First-principles data

At the ωB97M-V/SMD//B3LYP-D4 with no outer waters level, the aqueous equilibrium [Mo(OH)4(H2O)2] + C2H5NO2 ⇌ [Mo(C2H4NO2)(OH)3(H2O)] + 2 H2O (ligand, in any protonation state: glycinate) (remark: not checked against measurements, and ωB97M-V/SMD's mean absolute error on binding constants is 9.3 log units) shows a log K at 25 °C of 8.9 and a ΔG°_rxn(25 °C) of -50.8 kJ/mol. At the ωB97M-V/SMD//B3LYP-D4 with no outer waters level, the aqueous equilibrium [Sn(OH)6]²⁻ + C2H5NO2 ⇌ [Sn(C2H4NO2)(OH)5]²⁻ + H2O (ligand, in any protonation state: glycinate) (remark: not checked against measurements, and ωB97M-V/SMD's mean absolute error on binding constants is 9.3 log units) shows a log K at 25 °C of 3.8 and a ΔG°_rxn(25 °C) of -21.9 kJ/mol. At the ωB97M-V/SMD//B3LYP-D4 with no outer waters level, the binding of neutral C6H6O2 to [Mo(OH)4(H2O)2] in water yielding [Mo(C6H4O2)(OH)2(H2O)2] and 2 H2O (ligand, in any protonation state: catecholate) (remark: not checked against measurements, and ωB97M-V/SMD's mean absolute error on binding constants is 9.3 log units) shows a log K at 25 °C of 7.9 and a ΔG°_rxn(25 °C) of -45.2 kJ/mol. According to ωB97M-V/SMD//B3LYP-D4 with 12 explicit outer waters, the aqueous equilibrium [Zr(OH)4(H2O)2] + C7H6O3 ⇌ [Zr(C7H5O3)(OH)3(H2O)2] + H2O (ligand, in any protonation state: salicylate) (remark: not checked against measurements, and ωB97M-V/SMD's mean absolute error on binding constants is 2.5 log units) has a log K at 25 °C of 6.9 and a ΔG°_rxn(25 °C) of -39.4 kJ/mol. At the r2SCAN-D4/SMD//B3LYP-D4 with no outer waters level, the aqueous ligand substitution [Ge(H3SiO4)(OH)4]⁻ + H4SiO4 → [Ge(H3SiO4)2(OH)3]⁻ + H2O (ligand, in any protonation state: silicate) (remark: not checked against measurements, and ωB97M-V/SMD's mean absolute error on binding constants is 9.3 log units) shows a log K at 25 °C of 0.9. According to ωB97M-V/SMD//B3LYP-D4 with 12 explicit outer waters plus a DLPNO-CCSD(T) correction found without them, the aqueous ligand substitution [Pt(OH)4(H2O)2] + NH3 → [Pt(NH3)(OH)4(H2O)] + H2O (remark: not checked against measurements, and ωB97M-V/SMD's mean absolute error on binding constants is 2.5 log units) has a log K at 25 °C of 13.6. According to PBE0-D3(BJ)/SMD//B3LYP-D4 with no outer waters, the binding of neutral C4H6O6 to [TeO(OH)2(H2O)] in water yielding [Te(C4H4O6)(OH)2] and 2 H2O (ligand, in any protonation state: L-tartrate) (remark: not checked against measurements, and ωB97M-V/SMD's mean absolute error on binding constants is 9.3 log units) has a log K at 25 °C of 6.9. At the PBE0-D3(BJ)/SMD//B3LYP-D4 with 12 explicit outer waters level, the aqueous equilibrium [Zr(H3SiO4)(OH)(H2O)6]²⁺ + H4SiO4 ⇌ [Zr(H3SiO4)2(H2O)6]²⁺ + H2O (ligand, in any protonation state: silicate) (remark: not checked against measurements, and ωB97M-V/SMD's mean absolute error on binding constants is 2.5 log units) shows a log K at 25 °C of 1.9. At the r2SCAN-D4/SMD//B3LYP-D4 with no outer waters level, the aqueous 1:1 reaction between [Ti(C2O4)2(OH)2]²⁻ and neutral C2H2O4 yielding [Ti(C2O4)3]²⁻ with loss of 2 H2O (ligand, in any protonation state: oxalate) (remark: not checked against measurements, and ωB97M-V/SMD's mean absolute error on binding constants is 9.3 log units) shows a log K at 25 °C of 7.8. At the PBE0-D3(BJ)/SMD//B3LYP-D4 with no outer waters level, the formation of [Ti(HPO4)2(OH)2(H2O)]²⁻ from [Ti(PO4)(OH)3(H2O)]²⁻ and H3PO4 in aqueous solution with release of H2O (ligand, in any protonation state: phosphate) (remark: not checked against measurements, and ωB97M-V/SMD's mean absolute error on binding constants is 9.3 log units) shows a log K at 25 °C of 14.2.